With r2SCAN+rVV10, we obtain for the (110) facet of Cu3LaSeS2 (No. 62) a surface energy γ of 0.70 J m⁻².
With r2SCAN+rVV10, we obtain for the (110) facet of elpasolite cesium sodium bismuth chloride a surface energy γ of 0.28 J m⁻².
With r2SCAN+rVV10, we obtain for the (101) facet of ZnTl3Cl5 (No. 140) (alternative termination) a surface energy γ of 0.35 J m⁻².
With r²SCAN, we obtain for the (11-2) facet of Al2FeRe2Ti (No. 12) a surface energy γ of 2.23 J m⁻².
With r2SCAN+rVV10, we obtain for the (111) facet of WCsS3 (No. 12) a surface energy γ of 0.20 J m⁻².
Calculations on the (100) surface of Ge3AsTe4 (Imm2) with r2SCAN+rVV10 yield a surface energy γ of 0.32 J m⁻².
Calculations on the (210) surface of cubic BaSnO3 (Pm-3m) with r²SCAN yield a surface energy γ of 1.41 J m⁻².
With r2SCAN+rVV10, we obtain for the (10-1) facet of CdMg8Na7OF23 (No. 6) a surface energy γ of 0.78 J m⁻².
With r²SCAN, we obtain for the (2-1-13) facet of Ba3Si6O12N2 (No. 148) a surface energy γ of 0.79 J m⁻².
With r²SCAN, we obtain for the (010) facet of MoWMg2N4 (No. 57) a surface energy γ of 2.69 J m⁻².
With r²SCAN, we obtain for the (0001) facet of Hf2CSb2 (No. 164) a surface energy γ of 0.06 J m⁻².
Calculations on the (010) facet of RhNi2Ge3 (No. 65) (without spin polarization) with r²SCAN yield a surface energy γ of 1.38 J m⁻².